Computed values

With r2SCAN, we obtain for an Au-on-Ru substitution (site 4 of 6) in MoRu6Co3 [P3m1] (4.17% Au) a density of states within about 0.4 eV of the Fermi energy of 0.925 states/eV per atom, an electron spin polarization in an energy window around E_F of -18.60 %, a total spin moment per cell of 21.62 Bohr magnetons and a largest atomic spin magnetic moment of 1.960 Bohr magnetons.
With r2SCAN, we obtain for a neutral Pd-site vacancy in RuPt4Pd [P4/mmm] (54-atom cell) a density of states within about 0.4 eV of the Fermi energy of 1.230 states/eV per atom.
With r2SCAN+SOC, we obtain for LaPtCu4 [F-43m] a density of states within about 0.4 eV of the Fermi energy of 0.447 states/eV per atom.
Calculations on a neutral Sn antisite on the Ag site in AgSn4Sb5 [I4/mmm] (50-atom cell) with vdW-DF yield a density of states within about 0.4 eV of the Fermi energy of 0.474 states/eV per atom.